formula; symmetry; system; method; remark; equilibrium activation energy Q for diffusion via Ni vacancies in the Ni-rich limit, measured from its lowest-energy site [eV]; equilibrium activation energy Q for diffusion via Ni vacancies in the Si-rich limit, measured from its lowest-energy site [eV]
Ni3Si; Pm-3m; Ag solute, rich limits from the elemental reference phases or the onset of spontaneous vacancy formation, neglecting secondary compound phases; optB86b-vdW on r²SCAN geometries; "the same calculation in r2SCAN missed its lab check; this route is in doubt"; 2.69; 1.77